Computed values

| Formula | Symmetry | Case | Functional | Result | experimental value |
|---|---|---|---|---|---|
| TiMoSi4 | P4/mmm, #123 | - | PBEsol | rigidity modulus 132 GPa; tensile modulus 318 GPa | - |
| TlPbF3 | Pnma, #62 | carriers: both | HSE06 | me* (HSE06, lightest direction) 0.63 m₀; HSE06 electron effective mass along the heaviest direction 0.87 m₀; conduction-band DOS effective mass from HSE06 1.14 m₀; assured m*_DOS,e (HSE06) 0.76 m₀; n-type Fermi surface complexity factor Nv*K* from HSE06 2.1; assured Nv*K* for electrons (HSE06) 1.3 | - |
| Ca2Te5Cl2 | Cmcm, #63 | - | r2SCAN | photon-energy span of the optically clear window above the lowest-lying plasmon mode 0.00 eV; width of the photon-energy range with indefinite permittivity 3.24 eV; chroma in the L*a*b* color space 4; CIELAB lightness 86; a* (+ red, − green) -2; CIE b* 4 | - |
| Ta8MoGa2Sn | Cccm, #66 | - | r2SCAN | ρλ product 13.9 10⁻¹⁶ Ω m²; resistivity × electron MFP, best axis 12.3 10⁻¹⁶ Ω m²; worst-axis ρλ product 17.1 10⁻¹⁶ Ω m²; majority-minus-minority spin polarisation of the current 0.00 % | - |
| TaNbMn2Co4 | P4/mmm, #123 | - | r2SCAN | theoretical density 9.73 g/cc; decomposition energy (negative if stable) 0 meV per atom; cohesive energy Ec 5.23 eV/atom; total DOS at the Fermi energy 0.49 per eV per atom | - |
| Y3Zr9Pt9Au3Sb16 | R3, #146 | - | r²SCAN with independent particles and HSE06's gap | variation of the optical absorption onset with polarisation 0.01 eV; high-frequency dielectric constant ε∞ in the independent-particle approximation 24.04; maximum theoretical power conversion efficiency (PCE) of a solar absorber layer 30 nm thick 19.8 %; absorption coefficient at 589 nm 68.65 per μm | - |
| LiCu3Re6Te3S8 | R-3c, #167 | - | an optimally tuned hybrid with spin-orbit coupling | calculated energy gap 1.92 eV | - |
| Al2S3 | Imm2, #44 | - | r2SCAN | theoretical density 2.27 g/cc; cohesive energy Ec 4.45 eV/atom | Al2S3 (P61): cohesive energy 4.59 eV per atom (heats of formation); Al2S3 (wurtzite, P63mc): density 2.55 g/cm³ |
| Fe4WO9 | P-1 | - | r²SCAN+U | average volume per atom 10.7 Å³ per atom | - |
| Rh4PbBi3 | P-6m2 | - | r²SCAN, intrinsic part, bands filled at 300 K | spin Hall conductivity (r2SCAN) -26 ħ/e S/cm; unconventional spin Hall conductivity (r²SCAN, spin polarisation along the spin flow) 106 ħ/e S/cm | - |
| ScTiPd3 | I4mm | - | r²SCAN, from the Fermi surface | mean plasma frequency 3.84 eV | - |
| Fe5CoB2 | Pmmm | (111) surface | r2SCAN | specific surface energy 2.56 J m⁻² | - |